DFT results

Compound & Symmetry & Case & Functional & Result \\
\hline
Cd6HgTe7 & P1 & Bi substituting for Te (site 1 of 7), 1 in 14 & DFT (PBEsol) & calculated energy gap between occupied and unoccupied states 0.000 eV \\
Zr3HfSb2P2 & P3m1, No. 156 & neutral Hf_Sb (next to 3 Hf and 3 Zr), 32-atom cell & DFT (r2SCAN) & mean density of states in a window of roughly ±0.4 eV centred on EF 0.463 states/eV per atom \\